When the gas-phase reaction NbF5 → NbF4 + F is calculated with ωB97M(2)//PBE0-D3(BJ) (remark: not checked against measurements), the enthalpy of bond dissociation at 298 K is 515.5 kJ mol⁻¹.
When the gas-phase reaction Rh(acac)(chd) → Rh(acac) + chd (acac: acetylacetonato, chd: 1,3-cyclohexadiene) is calculated with PBE0-D3(BJ) (remark: not checked against measurements; a ground state's spin is unsure), the enthalpy of bond dissociation at 298 K is 308.4 kJ mol⁻¹ and the ΔS(298 K, 1 bar) for the reaction is 195 J/(mol K).
When the gas-phase reaction TiCl4(OH2) → TiCl4 + H2O is calculated with r2SCAN-D4//PBE0-D3(BJ) (remark: not checked against measurements), the enthalpy of bond dissociation at 298 K is 32.4 kJ mol⁻¹.
We ran CCSD(T)//PBE0-D3(BJ) on the gas-phase reaction Mo(CO)5(CNMe) → Mo(CO)4(CNMe) + CO (CNMe: methyl isocyanide) and found that its enthalpy of bond dissociation at 298 K is 158.0 kJ mol⁻¹.
We ran CCSD(T)//PBE0-D3(BJ) on the gas-phase reaction ZrCl3Br → ZrCl3 + Br (remark: not checked against measurements) and found that its enthalpy of bond dissociation at 298 K is 407.3 kJ mol⁻¹.
We ran CCSD(T)//PBE0-D3(BJ) on the gas-phase reaction Y(tBu)3 → Y(tBu)2 + tBu (remark: not checked against measurements) and found that its enthalpy of bond dissociation at 298 K is 246.9 kJ mol⁻¹.
We ran ωB97M(2)//PBE0-D3(BJ) on the gas-phase reaction GaH(NMe2)2 → Ga(NMe2)2 + H (remark: not checked against measurements) and found that its enthalpy of bond dissociation at 298 K is 346.5 kJ mol⁻¹.
We ran r2SCAN-D4//PBE0-D3(BJ) on the gas-phase reaction Ti(SiH3)Cl3 → TiCl3 + SiH3 (remark: not checked against measurements) and found that its enthalpy of bond dissociation at 298 K is 170.7 kJ mol⁻¹.
We ran ωB97M-V//PBE0-D3(BJ) on the gas-phase reaction Co(MeCp)(chd) → Co(chd) + MeCp (chd: 1,3-cyclohexadiene) (remark: not checked against measurements; unsure, as CCSD(T) disagrees; a ground state's spin is unsure) and found that its enthalpy of bond dissociation at 298 K is 406.7 kJ mol⁻¹, its ΔG (298 K, 1 bar) is 339 kJ mol⁻¹, its ΔG (500 K, 1 bar) is 293 kJ mol⁻¹ and its ΔG (700 K, 1 bar) is 247 kJ mol⁻¹.
We ran ωB97M(2)//PBE0-D3(BJ) on the gas-phase reaction Ga(CF3)Cl2 → GaCl2 + CF3 (remark: not checked against measurements) and found that its enthalpy of bond dissociation at 298 K is 281.9 kJ mol⁻¹.
When the gas-phase reaction SeMe(tBu) → SeMe + tBu is calculated with ωB97M-V//PBE0-D3(BJ), the enthalpy of bond dissociation at 298 K is 239.4 kJ mol⁻¹, the ΔG (298 K, 1 bar) is 184 kJ mol⁻¹, the ΔG (500 K, 1 bar) is 147 kJ mol⁻¹ and the ΔG (700 K, 1 bar) is 109 kJ mol⁻¹.
When the gas-phase reaction GeH3(OEt) → GeH3 + OEt is calculated with r2SCAN-D4//PBE0-D3(BJ) (remark: not checked against measurements), the enthalpy of bond dissociation at 298 K is 335.2 kJ mol⁻¹.